InHfS<sub>2</sub> [R-3m, rhombohedral] by HSE06 hybrid DFT → near-Fermi-level density of states (DOS, window half-width ≈ 0.2 eV) 0.289 states/eV per atom, mean Fermi velocity ⟨v<sub>F</sub>⟩ 8.086 10⁵ m/s
PbCo<sub>2</sub>Mg [P4/mmm, tetragonal], on the lattice of MgCo2Sn by GGA-PBEsol → near-Fermi-level density of states (DOS, window half-width ≈ 0.2 eV) 0.553 states/eV per atom, mean Fermi velocity ⟨v<sub>F</sub>⟩ 2.299 10⁵ m/s, Hill-averaged shear modulus G<sub>H</sub> 74.83 GPa, aggregate Young's modulus Y (VRH) 195.3 GPa, C<sub>11</sub> 268.2 GPa, C<sub>12</sub> 74.01 GPa